First-principles data

Y2C electride (R-3m)
functional: MS-B86bl
N(E) within ~0.2 eV of E_F: 0.807 states/eV per atom
average Fermi velocity: 2.116 10⁵ m/s

BaFeCoP2 (#119), neutral vacancy on the Co sublattice, 25-atom cell, chemical potentials of the pure elements
functional: DFT-HSE06
remark: doubtful: it includes the strain energy of another functional's geometry
E_form: 1.62 eV

TiNbFe4 (#216)
functional: DFT-PBEsol
N(E) within ~0.4 eV of E_F: 1.308 states/eV per atom
DOS spin polarization near E_F: -9.50 %
maximum local spin moment: 1.019 μ_B

Na2Li2SrP2 (#166)
functional: HSE12s
CBM effective mass: 0.40 m_0

In6Ga6As11P (#38)
functional: DFT-HSE06
V/N: 26.7 Å³ per atom

ScCoAl5 (#123), Mn incorporated on the Co sublattice, 1 out of 4
functional: DFT-HSE06
N(E) within ~0.4 eV of E_F: 0.297 states/eV per atom

Ti2NiAl3 (#194), (10-10) facet, film thickness 13.2 Å
functional: MEAM (force field)
surface energy: 1.89 J/m^2

Nb2Ni (#140)
functional: vdW-DF3-opt1
theoretical band-gap energy: 0.00 eV

RhAsTe (P21/c), (010) surface, 6.2 Å film
functional: DFT-r2SCAN
mean nearest-neighbour (NN) spacing: 2.468 Å
film thickness measured between the outermost atomic centers: 4.785 Å
minimum atomic pair distance r_min: 2.387 Å

LiYPo2 (#166), neutral vacancy on the Y sublattice, 28-atom simulation cell
functional: SCAN
remark: doubtful: the moment doesn't fit the electron count, so bands are partly filled on this k-mesh
total spin magnetic moment of the cell: 1.685 μ_B
maximum local spin moment: 0.126 μ_B

PdCuZn2 (P4/mmm), neutral Pd vacancy, 32-atom cell
functional: DFT-r2SCAN
average outward displacement of the defect's nearest neighbors: -0.040 Å
greatest distance moved by any host atom: 0.060 Å

thortveitite (Sc2Si2O7) (C2/m), C substituting for Si, 1 in 6
functional: DFT-r2SCAN
energy of substitution: 6.62 eV

CsGaH2 (#11)
functional: DFT-HSE06
theoretical band-gap energy: 1.51 eV

Na2HgSe2 (I4/mmm), (110) surface, 9.0 Å film
functional: DFT-PBEsol
surface energy: 0.15 J/m^2

α-Po, (311) facet, film thickness 6.0 Å
functional: DFT-HSE06
remark: doubtful
theoretical lowest direct bandgap: 0.597 eV

TiCoNi2Al2 (#65), (010) facet, film thickness 6.2 Å
functional: DFT-PBEsol
work function: 5.01 eV

Hf3Mn2Pd (#123), (110) facet, film thickness 9.0 Å
functional: r²SCAN+rVV10
remark: doubtful: the cells may differ in a second way, such as a distortion that only some of them made, so their differences needn't come from the stated change
net magnetic moment μ: 0.84 Bohr magnetons per atom

Rb5Co2O4 (#2), Ir incorporated on the Co sublattice (3-fold site), 1 out of 8
functional: DFT-r2SCAN
cell length a: 6.966 Å
b-axis length: 9.288 Å
c-axis lattice parameter: 9.630 Å
average distance from the dopant site to its 3 nearest neighbors: 1.951 Å
ΔV/V (per-atom volumes): 0.723 %

AsTe (Fm-3m)
functional: DFT-HSE06
theoretical band-gap energy: 0.00 eV

Y3MoC3 (#63), neutral Y-on-Mo antisite, 28-atom cell, chemical potentials of the pure elements
functional: PET-OMat-S (machine-learned potential)
E_form: 2.65 eV

YPdZn (P31m), Hf substituting for Y, 1 in 9
functional: optPBE-vdW
energy of substitution: 0.91 eV

MoRu2Ni2 (#107), (110) facet, film thickness 3.7 Å
functional: DFT-HSE06
N(E) within ~0.2 eV of E_F: 0.787 states/eV per atom

Ca5Ir3S9O3 (#189)
functional: DFT-HSE06
net magnetic moment μ: 0.07 Bohr magnetons per atom

Cd5Zn3Se8 (#156), neutral vacancy on the Se sublattice (site 4 of 8), 48-atom cell, chemical potentials of the pure elements
functional: DFT-HSE06
E_form: 2.93 eV

YAg7Al5 (#5), neutral Ag-on-Al antisite (site 3 of 3), 26-atom simulation cell
functional: TM
N(E) within ~0.4 eV of E_F: 0.329 states/eV per atom

Cs2MgBr4 (#139)
functional: DFT-PBEsol
CBM effective mass: 0.36 m_0

FrCdI3 (C2/m), (001) surface, 12.2 Å film
functional: HISS+SOC
ionization potential: 6.60 eV

Ti10Sn7 (P-31m), (10-11) surface, 8.7 Å film
functional: DFT-HSE06
theoretical band-gap energy: 0.00 eV

Ba2OFAt (#12), La incorporated on the Ba sublattice (5-fold site), 1 out of 12
functional: r²SCAN+rVV10
energy of substitution: 0.04 eV

CdHgSeTe (#8)
functional: DFT-r2SCAN
cell length a: 19.50 Å
b-axis length: 4.518 Å
c-axis lattice parameter: 9.026 Å
angle β between the conventional lattice vectors a and c: 103.4 °

Hf4NbN5 (#87), (001) facet, film thickness 4.5 Å
functional: DFT-r2SCAN
mean nearest-neighbour (NN) spacing: 2.169 Å
film thickness measured between the outermost atomic centers: 2.953 Å
minimum atomic pair distance r_min: 2.145 Å

Sc5Co (#12), (100) facet, film thickness 10.1 Å
functional: HSEsol
N(E) within ~0.2 eV of E_F: 0.843 states/eV per atom